Computed values

## 4H-SiC (P63mc), Cl on C's site next to interstitial F, 4H polytype, charge +1, spin 1/2, on the hexagonal site of C, about C1 symmetry, nucleus: Cl with 4 Si at 2.06 to 2.55 Å and 1 F at 2.18 Å, part of the defect, 2.55 Å from the atom with the most spin
DD-PBE0 on HSE06 geometries results
eQV_zz/h for ³⁵Cl: -16.9 MHz
spin-up minus spin-down electron count in the atom's Voronoi cell: 0.023 electrons

## monoclinic ZrO₂ (P2₁/c), complex of a Cl atom occupying an O lattice site and a C atom occupying an O lattice site (ClO–CO), charge -2, spin 1/2, on the O site with 4 Zr at a mean 2.21 Å and the O site with 3 Zr at a mean 2.09 Å, about C1 symmetry, nucleus: Cl with 3 Zr at 2.41 to 2.64 Å, 2 O at 2.63 to 2.69 Å and 1 C at 2.72 Å, part of the defect, 2.41 Å from the atom with the most spin
r²SCAN on HSE06 geometries results
eQV_zz/h for ³⁵Cl: 11.2 MHz
spin-up minus spin-down electron count in the atom's Voronoi cell: 0.015 electrons